formula; case; functional; remark; result
amorphous MoO3 with 4.1 OH/nm² (model of the native oxide on Mo); reaction RuCp2 → Ru(C5H5)* + C5H5* (RuCp2 = bis(cyclopentadienyl)ruthenium), 10 Pa gas pressure, 1.46 nm² cell; transition-state theory on rev-vdW-DF2//r2SCAN+rVV10; "this method missed its lab check on sticking probabilities; a higher saddle may lie on the way; a lower path may exist; a structure isn't fully relaxed; an electron probably moves on adsorption; one patch of a glass that a learned potential made; the adsorbed molecule is an ion; the path was followed in a higher electronic state; the product can fall back, so it assumes a further step that takes 1 s; the saddle covers only part of the step; with estimated vibrations"; "lg(r_net / s⁻¹) per site, competing pathways excluded, T = 150 °C -35.1; lg(r_net / s⁻¹) per site, competing pathways excluded, T = 250 °C -30.9; lg(r_net / s⁻¹) per site, competing pathways excluded, T = 350 °C -28.1; lg(r_net / s⁻¹) per site, competing pathways excluded, T = 450 °C -26.0"
pristine cubic TaN(100), distorted; "reaction Si(nPr)(OMe)3 → C6H15O3Si* + H* (by C-H scission, on the surface's metal atoms; Si(nPr)(OMe)3 = trimethoxy(propyl)silane), 10 Pa gas pressure, 1.54 nm² cell"; transition-state theory on r2SCAN+rVV10; "this method missed its lab check on sticking probabilities; a structure isn't fully relaxed; assumes that the H is carried off; its electronic state is in doubt; the ideal slab's distortion is peculiar to this cell"; "lg(r_net / s⁻¹) per site, competing pathways excluded, T = 150 °C -1.1; lg(r_net / s⁻¹) per site, competing pathways excluded, T = 250 °C 1.4; lg(r_net / s⁻¹) per site, competing pathways excluded, T = 350 °C 3.0; lg(r_net / s⁻¹) per site, competing pathways excluded, T = 450 °C 3.9"
bare Pt(111); "reaction [C5H4N]* + Hf(NMe2)4 → NMe2* + [C5H4N]Hf(NMe2)3* (Hf(NMe2)4 = tetrakis(dimethylamido)hafnium) at a full inhibitor layer of pyridine (bound by pyridine → C5H4N* + ½ H2; 4.2 per nm²), 1.67 nm² cell, gas at 10 Pa"; transition-state theory on r2SCAN+rVV10; "not checked against measurements; from a constrained structure, not a true saddle; the final products' energy is unknown; with estimated vibrations"; "lg(r_net / s⁻¹) per site, competing pathways excluded, T = 150 °C -37.0; lg(r_net / s⁻¹) per site, competing pathways excluded, T = 250 °C -31.4; lg(r_net / s⁻¹) per site, competing pathways excluded, T = 350 °C -27.5"
amorphous HfO2 surface bearing 6.7 OH groups per nm²; "reaction C4H11O3Si* + H* → Si(nBu)(OH)3 at a full inhibitor layer of butyltrihydroxysilane (bound by Si(nBu)(OH)3 + OH* → SiC4H11O3* + H2O; 4.2 per nm²), A = 1.19 nm² per cell"; transition-state theory on rev-vdW-DF2//r2SCAN+rVV10; "r2SCAN+rVV10 missed its lab check on layers' densities and losses; one patch of a glass that a learned potential made; the loss may only thin the layer; the reference surface relaxed to a lower form"; "lg(r_net / s⁻¹) per site, competing pathways excluded, T = 150 °C -2.9; lg(r_net / s⁻¹) per site, competing pathways excluded, T = 250 °C 1.8; lg(r_net / s⁻¹) per site, competing pathways excluded, T = 350 °C 4.9; lg(r_net / s⁻¹) per site, competing pathways excluded, T = 450 °C 7.1"
clean molybdenum (110) surface; "reaction Al(iBu)3 → Al(iBu)2* + iBu* (Al(iBu)3 = triisobutylaluminium) at a full inhibitor layer of (dimethylamino)trimethylsilane (bound by SiMe3(NMe2) → SiC5H14N* + ½ H2; 2.0 per nm²), less one molecule per cell,, 10 Pa gas pressure, 1.54 nm² cell"; transition-state theory on rev-vdW-DF2//r2SCAN+rVV10; "not checked against measurements; with estimated vibrations"; "lg(r_net / s⁻¹) per site, competing pathways excluded, T = 150 °C 4.2; lg(r_net / s⁻¹) per site, competing pathways excluded, T = 250 °C 4.0; lg(r_net / s⁻¹) per site, competing pathways excluded, T = 350 °C 3.3"
4H-SiC(0001), with one OH on each top Si atom; reaction O-H* + Ru(PhEt)(Et-chd) → O-Ru(Et-chd)(PhEt·H)* (Ru(PhEt)(Et-chd) = (1-ethyl-1,4-cyclohexadiene)(ethylbenzene)ruthenium), 0.98 nm² cell, gas at 10 Pa; transition-state theory on rev-vdW-DF2//r2SCAN+rVV10; "this method missed its lab check on sticking probabilities; a lower path may exist; crowded by its periodic images; on the hexagonally stacked one of this polytype's two terraces; the product can fall back, so it assumes a further step that takes 1 s; with estimated vibrations"; "lg(r_net / s⁻¹) per site, competing pathways excluded, T = 150 °C -27.0; lg(r_net / s⁻¹) per site, competing pathways excluded, T = 250 °C -24.8; lg(r_net / s⁻¹) per site, competing pathways excluded, T = 350 °C -23.2; lg(r_net / s⁻¹) per site, competing pathways excluded, T = 450 °C -22.1"
clean tungsten (110) surface; "reaction [C4H9S]* + Mo(MeCp)(CO)2(NO) → MeCp* + [C4H9S]Mo(CO)2(NO) (Mo(MeCp)(CO)2(NO) = dicarbonyl(methylcyclopentadienyl)(nitrosyl)molybdenum) at a full inhibitor layer of butanethiol (bound by BuSH → C4H9S* + ½ H2; 6.1 per nm²), 10 Pa gas pressure, 1.48 nm² cell"; transition-state theory on optB88-vdW//r2SCAN+rVV10; "not checked against measurements; a structure isn't fully relaxed; an inhibitor lifts off the surface, over an unknown barrier; from a constrained structure, not a true saddle; includes a rearrangement of the surface; other bonds change too; the final products' energy is unknown; the top may be a constrained point on the way into the layer; with estimated vibrations"; "lg(r_net / s⁻¹) per site, competing pathways excluded, T = 150 °C -61.9; lg(r_net / s⁻¹) per site, competing pathways excluded, T = 250 °C -51.1; lg(r_net / s⁻¹) per site, competing pathways excluded, T = 350 °C -43.7"
clean ruthenium (0001) surface; "reaction Rh(acac)3 → C15H20O6Rh* + H* (by C-H scission; Rh(acac)3 = tris(acetylacetonato)rhodium) at a full inhibitor layer of aniline (bound by aniline → C6H6N* + ½ H2; 1.9 per nm²), less one molecule per cell,, 10 Pa gas pressure, 1.57 nm² cell"; transition-state theory on optB88-vdW//r2SCAN+rVV10; "not checked against measurements; assumes that the H is carried off; with estimated vibrations"; "lg(r_net / s⁻¹) per site, competing pathways excluded, T = 150 °C 4.1; lg(r_net / s⁻¹) per site, competing pathways excluded, T = 250 °C 4.1; lg(r_net / s⁻¹) per site, competing pathways excluded, T = 350 °C 4.0"
amorphous WO3 with 4.1 × 10¹⁴ OH/cm² (model of W native oxide); "reaction C6H11O* + H* → C6H12O at a full inhibitor layer of 3-hexyne (bound by hexyne + H* → C6H11*; 2.7 per nm²), A = 1.46 nm² per cell"; transition-state theory on optB88-vdW//r2SCAN+rVV10; "r2SCAN+rVV10 missed its lab check on layers' densities and losses; one patch of a glass that a learned potential made; the loss may only thin the layer"; "lg(r_net / s⁻¹) per site, competing pathways excluded, T = 150 °C -7.0; lg(r_net / s⁻¹) per site, competing pathways excluded, T = 250 °C -3.2; lg(r_net / s⁻¹) per site, competing pathways excluded, T = 350 °C -0.7; lg(r_net / s⁻¹) per site, competing pathways excluded, T = 450 °C 1.2"
clean copper (111) surface; "reaction Ru(tmm)(CO)3 → Ru(CO)3* + tmm* (Ru(tmm)(CO)3 = tricarbonyl(trimethylenemethane)ruthenium) at a full inhibitor layer of butyltrihydroxysilane (bound by Si(nBu)(OH)3 → SiC4H11O3* + ½ H2; 5.4 per nm²), 10 Pa gas pressure, 1.48 nm² cell"; transition-state theory on optB88-vdW//r2SCAN+rVV10; "not checked against measurements; a surface atom is drawn up, over an unknown barrier; from a constrained structure, not a true saddle; its electronic state is in doubt; the final products' energy is unknown; the reference layer relaxed to a lower form; with estimated vibrations"; "lg(r_net / s⁻¹) per site, competing pathways excluded, T = 150 °C -40.1; lg(r_net / s⁻¹) per site, competing pathways excluded, T = 250 °C -32.6; lg(r_net / s⁻¹) per site, competing pathways excluded, T = 350 °C -27.4"
hydroxylated monoclinic ZrO2(-111), with 4.5 bridging OH per nm², carrying the product of O-H* + MoO2Br2 → O-MoO2Br* + HBr; reaction MoO2Br* + H2 → MoHO2* + HBr, 1.33 nm² cell, gas at 10 Pa; transition-state theory on ωB97M-V//r2SCAN+rVV10; "not checked against measurements; the adsorbed and transition states count from slightly different forms of the surface; the reference surface relaxed to a lower form"; "lg(r_net / s⁻¹) per site, competing pathways excluded, T = 150 °C -17.2; lg(r_net / s⁻¹) per site, competing pathways excluded, T = 250 °C -13.4; lg(r_net / s⁻¹) per site, competing pathways excluded, T = 350 °C -10.8; lg(r_net / s⁻¹) per site, competing pathways excluded, T = 450 °C -9.0"
bare TiN(100); "reaction Ru(cymene)(chd) → Ru(cymene)* + chd* (Ru(cymene)(chd) = (1,3-cyclohexadiene)(p-cymene)ruthenium) at a full inhibitor layer of bis(dimethylamino)dimethylsilane (bound by SiMe2(NMe2)2 → SiC4H12N* + C2H6N*; 1.1 per nm²), 1.78 nm² cell, gas at 10 Pa"; transition-state theory on r2SCAN+rVV10; "not checked against measurements; a by-product's leaving isn't counted; a spectator ligand has slipped on or left its metal; an unconfirmed saddle; other bonds change too; the product can fall back, so it assumes a further step that takes 1 s; with estimated vibrations"; "lg(r_net / s⁻¹) per site, competing pathways excluded, T = 150 °C -18.9; lg(r_net / s⁻¹) per site, competing pathways excluded, T = 250 °C -16.5; lg(r_net / s⁻¹) per site, competing pathways excluded, T = 350 °C -16.0"
(0001)-oriented hexagonal La2O3 with a hydroxyl-terminated surface carrying 10.0 OH sites per nm²; "reaction O-H* + Hf(NMe2)4 → O-Hf(NMe2)3* + HNMe2 (Hf(NMe2)4 = tetrakis(dimethylamido)hafnium) at a full inhibitor layer of aniline (bound by aniline + OH* → C6H6N* + H2O; 3.3 per nm²), less one molecule per cell,, 10 Pa gas pressure, 1.20 nm² cell"; transition-state theory on ωB97M-V//r2SCAN+rVV10; "not checked against measurements; the slab has a lower form; the surface has many forms, and lower ones may exist; with estimated vibrations"; "lg(r_net / s⁻¹) per site, competing pathways excluded, T = 150 °C -6.8; lg(r_net / s⁻¹) per site, competing pathways excluded, T = 250 °C -6.6; lg(r_net / s⁻¹) per site, competing pathways excluded, T = 350 °C -6.5"
amorphous SiO2 surface bearing 4.1 OH groups per nm²; "reaction O-[C3H9Si]* + AlH3(NMe3) → O-AlH2(NMe3)* + [C3H9Si]H (AlH3(NMe3) = trihydrido(trimethylamine)aluminium) at a full inhibitor layer of (dimethylamino)trimethylsilane (bound by SiMe3(NMe2) + H* → SiC3H9* + C2H7N; 2.8 per nm²), 10 Pa gas pressure, 1.45 nm² cell"; transition-state theory on ωB97M-V//r2SCAN+rVV10; "not checked against measurements; one patch of a glass that a learned potential made; the slab has a lower form; with estimated vibrations"; "lg(r_net / s⁻¹) per site, competing pathways excluded, T = 150 °C -7.7; lg(r_net / s⁻¹) per site, competing pathways excluded, T = 250 °C -6.4; lg(r_net / s⁻¹) per site, competing pathways excluded, T = 350 °C -5.5"
native cobalt oxide, modelled as wurtzite CoO(0001) with 5.7 bridging OH/nm²; "reaction O-H* + MoO2Cl2 → O-MoO2Cl* + HCl at a full inhibitor layer of aniline (bound by aniline + OH* → C6H6N* + H2O; 3.6 per nm²), less one molecule per cell,, 10 Pa gas pressure, 1.40 nm² cell"; transition-state theory on HSE06-D3(BJ)//r2SCAN+rVV10; "not checked against measurements; the reference layer relaxed to a lower form; with estimated vibrations"; "lg(r_net / s⁻¹) per site, competing pathways excluded, T = 250 °C 0.2; lg(r_net / s⁻¹) per site, competing pathways excluded, T = 400 °C 2.9; lg(r_net / s⁻¹) per site, competing pathways excluded, T = 550 °C 3.6"
Cu2O(100) with 5.6 bridging OH per nm² (a model of copper's native oxide), carrying the product of MoCp2H2 → MoH(C5H5)2* + H*; reaction MoH(C5H5)2* + H2 → MoH2(C5H5)* + CpH, 1.43 nm² cell, gas at 10 Pa; transition-state theory on optB88-vdW//r2SCAN+rVV10; not checked against measurements; "lg(r_net / s⁻¹) per site, competing pathways excluded, T = 150 °C -20.4; lg(r_net / s⁻¹) per site, competing pathways excluded, T = 250 °C -16.0; lg(r_net / s⁻¹) per site, competing pathways excluded, T = 350 °C -13.0; lg(r_net / s⁻¹) per site, competing pathways excluded, T = 450 °C -10.8"
disordered RuO2 layer on Ru(0001), with 3.8 OH per nm² (a model of ruthenium's native oxide); "reaction [C4H9S]* + Hf(NMe2)4 → NMe2* + [C4H9S]Hf(NMe2)3 (Hf(NMe2)4 = tetrakis(dimethylamido)hafnium) at a full inhibitor layer of butanethiol (bound by BuSH + OH* → C4H9S* + H2O; 3.8 per nm²), less one molecule per cell,, 1.57 nm² cell, gas at 10 Pa"; transition-state theory on rev-vdW-DF2//r2SCAN+rVV10; "not checked against measurements; from a constrained structure, not a true saddle; its electronic state is in doubt; one patch of a glass that a learned potential made; the reference layer relaxed to a lower form; the separated products may be too high; the true top may be higher; with estimated vibrations"; "lg(r_net / s⁻¹) per site, competing pathways excluded, T = 150 °C -8.2; lg(r_net / s⁻¹) per site, competing pathways excluded, T = 250 °C -6.0; lg(r_net / s⁻¹) per site, competing pathways excluded, T = 350 °C -4.6"
β-Si3N4(0001) with 6.0 OH and 6.0 NH per nm²; reaction O-H* + Ru(C6H6)(chd) → O-Ru(chd)(C6H6·H)* (Ru(C6H6)(chd) = (benzene)(1,3-cyclohexadiene)ruthenium), 1.50 nm² cell, gas at 10 Pa; transition-state theory on rev-vdW-DF2//r2SCAN+rVV10; "this method missed its lab check on sticking probabilities; a lower path may exist; the product can fall back, so it assumes a further step that takes 1 s; the slab has a lower form; with estimated vibrations"; "lg(r_net / s⁻¹) per site, competing pathways excluded, T = 150 °C -21.3; lg(r_net / s⁻¹) per site, competing pathways excluded, T = 250 °C -20.2; lg(r_net / s⁻¹) per site, competing pathways excluded, T = 350 °C -19.3; lg(r_net / s⁻¹) per site, competing pathways excluded, T = 450 °C -18.7"
bare C54-TiSi2(001); reaction HfCp(OMe)3 → Hf(OMe)3* + C5H5* (HfCp(OMe)3 = (cyclopentadienyl)trimethoxohafnium), 1.57 nm² cell, gas at 10 Pa; transition-state theory on optB88-vdW//r2SCAN+rVV10; "r2SCAN+rVV10 missed its lab check on sticking probabilities; a higher saddle may lie on the way; other bonds change too; the product can fall back, so it assumes a further step that takes 1 s; the saddle may be that of another motion; the slab has a lower form; with estimated vibrations"; "lg(r_net / s⁻¹) per site, competing pathways excluded, T = 150 °C -1.9; lg(r_net / s⁻¹) per site, competing pathways excluded, T = 250 °C -1.4; lg(r_net / s⁻¹) per site, competing pathways excluded, T = 350 °C -1.0; lg(r_net / s⁻¹) per site, competing pathways excluded, T = 450 °C -0.8"
amorphous Al2O3 surface bearing 7.2 OH groups per nm²; "reaction O-H* + WF6 → O-WF5* + HF at a full inhibitor layer of (dimethylamino)trimethylsilane (bound by SiMe3(NMe2) + H* → SiC3H9* + C2H7N; 2.7 per nm²), 10 Pa gas pressure, 1.11 nm² cell"; transition-state theory on optB88-vdW//r2SCAN+rVV10; "not checked against measurements; one patch of a glass that a learned potential made; the slab has a lower form; with estimated vibrations"; "lg(r_net / s⁻¹) per site, competing pathways excluded, T = 250 °C -11.1; lg(r_net / s⁻¹) per site, competing pathways excluded, T = 400 °C -8.8; lg(r_net / s⁻¹) per site, competing pathways excluded, T = 550 °C -7.3"
Si(100)-(2×1), with one NH2 and one H on each dimer, and every NH2 on the same side of the row; reaction N-H* + MoOCl4 → N-MoOCl3* + HCl, 1.18 nm² cell, gas at 10 Pa; transition-state theory on HSE06-D3(BJ)//r2SCAN+rVV10; "r2SCAN+rVV10 missed its lab check on sticking probabilities; an electron probably moves on adsorption; the adsorbed by-product has given its proton to another atom; the path was followed in a higher electronic state"; "lg(r_net / s⁻¹) per site, competing pathways excluded, T = 150 °C 1.8; lg(r_net / s⁻¹) per site, competing pathways excluded, T = 250 °C 3.6; lg(r_net / s⁻¹) per site, competing pathways excluded, T = 350 °C 4.0; lg(r_net / s⁻¹) per site, competing pathways excluded, T = 450 °C 3.7"
H-covered Si0.5Ge0.5(100)-(2×1) in which both atoms of every dimer carry one H each; reaction MoO2Cl2 → MoO2Cl* + Cl* (opening one of the surface's Si-Ge bonds), 10 Pa gas pressure, 1.22 nm² cell; transition-state theory on r2SCAN+rVV10; "this method missed its lab check on sticking probabilities; one random arrangement of the alloy; the product can fall back, so it assumes a further step that takes 1 s; with estimated vibrations"; "lg(r_net / s⁻¹) per site, competing pathways excluded, T = 150 °C -14.5; lg(r_net / s⁻¹) per site, competing pathways excluded, T = 250 °C -12.9; lg(r_net / s⁻¹) per site, competing pathways excluded, T = 350 °C -13.0; lg(r_net / s⁻¹) per site, competing pathways excluded, T = 450 °C -13.0"
clean NiAl(110); "reaction MoO2Cl2 → MoOCl2* + O* at a full inhibitor layer of aniline (bound by aniline → C6H6N* + ½ H2; 4.3 per nm²), 10 Pa gas pressure, 0.92 nm² cell"; transition-state theory on rev-vdW-DF2//r2SCAN+rVV10; "not checked against measurements; from a constrained structure, not a true saddle; the inhibitors move aside, over an unknown barrier; the top may be a constrained point on the way into the layer; with estimated vibrations"; "lg(r_net / s⁻¹) per site, competing pathways excluded, T = 250 °C -11.8; lg(r_net / s⁻¹) per site, competing pathways excluded, T = 400 °C -9.3; lg(r_net / s⁻¹) per site, competing pathways excluded, T = 550 °C -8.8"
clean cobalt (0001) surface; "reaction Mo(PhEt)2 → C16H19Mo* + H* (by C-H scission; Mo(PhEt)2 = bis(ethylbenzene)molybdenum), 10 Pa gas pressure, 1.47 nm² cell"; transition-state theory on rev-vdW-DF2//r2SCAN+rVV10; "this method missed its lab check on sticking probabilities; a higher saddle may lie on the way; a lower path may exist; a structure isn't fully relaxed; the adsorbed molecule has a nearly broken bond; with estimated vibrations"; "lg(r_net / s⁻¹) per site, competing pathways excluded, T = 150 °C 4.2; lg(r_net / s⁻¹) per site, competing pathways excluded, T = 250 °C 4.1; lg(r_net / s⁻¹) per site, competing pathways excluded, T = 350 °C 4.1; lg(r_net / s⁻¹) per site, competing pathways excluded, T = 450 °C 4.0"
amorphous Ta2O5 with 4.7 OH per nm², functionalized through O-H* + Ru(cymene)(chd) → O-Ru(cymene)(chd·H)*, chd = cyclohexadiene; reaction Ru(cymene)(chd·H)* + H2 → RuH(cymene)(chd·H)* + H* (with that H on an atom that held the fragment), 10 Pa gas pressure, 1.27 nm² cell; transition-state theory on r2SCAN+rVV10; "not checked against measurements; a by-product's leaving isn't counted; a lower path may exist; a product has no bond to the surface, and might desorb; one patch of a glass that a learned potential made; other bonds change too; the product can fall back, so it assumes a further step that takes 1 s; the slab has a lower form; with estimated vibrations"; "lg(r_net / s⁻¹) per site, competing pathways excluded, T = 150 °C -8.7; lg(r_net / s⁻¹) per site, competing pathways excluded, T = 250 °C -7.3; lg(r_net / s⁻¹) per site, competing pathways excluded, T = 350 °C -7.9; lg(r_net / s⁻¹) per site, competing pathways excluded, T = 450 °C -8.3"